Simulation summary

Q: What does our DFT code (PBE, 216 sites) give for the ClV⁺ center in 3C-SiC with a side Sn atom and a back Ge atom under (+0.6, +0.2, 0)% strain?
A: The zero-field splitting parameter D is 958.8 MHz, the rhombic zero-field splitting parameter E is 11.4 MHz, the C-13 Fermi contact constant AFC at C1 is 83.2 MHz and the anisotropic hyperfine constant b of ¹³C at C1 is 19.9 MHz.

Q: What does VASP (HSE06) give for the NV⁻ colour centre with one back-position Si atom in diamond strained by (−0.4, +1.6, 0)%?
A: The zero-field splitting parameter D is 2947 MHz and the rhombic zero-field splitting parameter E is 87.8 MHz.